Calculations on ScNiRh2B in Pmma with r²SCAN yield a density of 8.19 g/cm³, an atomization energy per atom of 5.89 eV/atom and a total density of states (TDOS) at E_F of 0.074 per eV per atom.

With r2SCAN+U, we obtain for Mn2MoO4 in C2/m a ΔE_f of -1.90 eV/atom.

With r2SCAN+U, we obtain for MnFeF5 in Ima2 a max. atomic moment of 4.11 μ_B, a spontaneous magnetization of 0.00 T and an energy advantage of parallel spin alignment over the best alternative arrangement of -72 meV per magnetic atom.

With r2SCAN+U, we obtain for BFO in Pcca a G of 32.8 GPa and an elastic modulus of 87 GPa.

With r2SCAN+rVV10, we obtain for W2MoO2Br11 in P-1 (remark: the magnetic order is undecided) a max. atomic moment of 2.06 μ_B, a spontaneous magnetization of 0.00 T and an energy advantage of parallel spin alignment over the best alternative arrangement of -195 meV per magnetic atom.

With r²SCAN, we obtain for Ru8B7P in Amm2 a magnetization M of 0.00 μB/atom.

Calculations on Na3RhH4 in Immm with r²SCAN yield a ΔE_f of -0.32 eV/atom.

Calculations on TiGeO4 in I41md with HSE06 yield a calculated smallest direct gap of 3.16 eV.